{"formula": "a Si dangling bond (backed by three O) near the interface of SiO2 on the polar faces of 4H-SiC", "case": "4.6 Å into the amorphous SiO2 from interface 1, the Si face, (0001), of 4H-SiC against SiO2", "xc": "hybrid DFT (HSE06)", "remark": "one site in one model; this method missed its lab check", "isotropic 29Si hyperfine parameter at the most spin-polarized atom in charge state 0 [MHz]": -1238.5}
{"formula": "interstitial H near the SiO2/Si(110) interface", "case": "7.5 Å deep in the Si from interface 2, bonds to 2 Si at charge +1 vs. 1 Si at charge -1", "xc": "hybrid DFT (HSE06)", "remark": "one site in one model; this method missed its lab check", "isotropic 29Si hyperfine parameter at the most spin-polarized atom in charge state 0 [MHz]": -118.1}